First-principles data

[PBEsol at r²SCAN's lattice] quartz (O2Si) (space group P3221), F_O-V_Si complex, charge +1, C1 symmetry (remark: further local modes may be missing): F–Si bond length at the defect (72-site supercell, single k-point) = 1.579 Å, bond length r(O–O) in the defect center (72-site supercell, one k point) = 1.453 Å
[r²SCAN+rVV10] amorphous Al2O3 bearing 7.2 OH groups per square nanometer, F atom (bonded to Si; accepting an H bond from O; one of 2 alike) of intact adsorbed SiF2, coverage 0.90 per nm² (remark: one small patch, and a learned potential made the glass; the surface is metastable, as it has a lower form; a bond of the surface opens): d(F–Si) = 1.65 Å, d(H···A) of the H-bond accepted from O = 1.97 Å, height above the topmost non-hydrogen atom of the adsorbate-free surface = 0.4 Å
[HSE06 at r²SCAN's lattice] 4H-CSi (space group P63mc), F_C-V_C complex, 4H polytype, charge -1, C1 symmetry: fluorine–silicon bond distance in the defect center = 1.613 Å
[r²SCAN+rVV10] bare CoSi2(111), ending in a Si-Co-Si trilayer, F atom (bonded to Si of the surface) of reacted CF (split into C (on Si) and F (on Si)), coverage 0.91 per nm² (remark: other products may be lower): F–Si bond length to the surface = 1.60 Å, height above the topmost non-hydrogen atom of the adsorbate-free surface = 1.9 Å
[RPBE at r²SCAN's lattice] diamond cubic Si, Zn_Si-F_i complex, charge 0, Cs symmetry: F–Si bond length at the defect (64-site supercell, single k-point) = 1.668 Å
[r²SCAN+rVV10] clean (110) surface of tungsten, F atom (in F3Si; bonded to Si) of reacted SiF4 (split into F3Si (on W) and F (on W)), coverage 0.88 per nm² (remark: other products may be lower): d(F–Si) = 1.58 Å, height above the topmost non-hydrogen atom of the adsorbate-free surface = 3.6 Å
[r²SCAN+rVV10] bare β-Si3N4(0001), F atom (bonded to Si of the surface) of reacted HF (split into F (on Si) and H (on N)), coverage 0.67 per nm² (remark: the surface is metastable, as it has a lower form; other products may be lower): F–Si bond length to the surface = 1.57 Å, height above the topmost non-hydrogen atom of the adsorbate-free surface = 1.1 Å
[r²SCAN+rVV10] clean RuAl(110), F atom (bonded to Si, and to Al of the surface; one of 2 alike) of intact adsorbed SiF4, coverage 1.00 per nm² (remark: partly dissociated, with a bond stretched by over 18%; at best metastable, as a reacted form is lower): d(F–Si) = 1.87 Å, F–Al bond length to the surface = 1.87 Å, height above the topmost non-hydrogen atom of the adsorbate-free surface = 2.0 Å
[PBEsol at r²SCAN's lattice] zinc-blende Si0.5Ge0.5, F_i center, an ordered alloy, charge -1, C3v symmetry (remark: the cell may be too small; may depend on the cell's size and k-points): fluorine–silicon bond distance in the defect center = 1.912 Å
[r²SCAN+rVV10] bare NiSi(010), in the setting Pnma, whose b is the shortest axis, F atom (bonded to Si of the surface; one of 3 alike) of reacted ClF3 (split into Cl (on Si) and 3 × F (on Si)), coverage 0.89 per nm² (remark: the thin slab distorts; the surface is metastable, as it has a lower form; other products may be lower): F–Si bond length to the surface = 1.60 Å, height above the topmost non-hydrogen atom of the adsorbate-free surface = 1.6 Å
[r²SCAN+rVV10] bare NiAl(110), F atom (bonded to Si; one of 2 alike) of intact adsorbed SiF2, coverage 1.08 per nm²: d(F–Si) = 1.60 Å, height above the topmost non-hydrogen atom of the adsorbate-free surface = 2.7 Å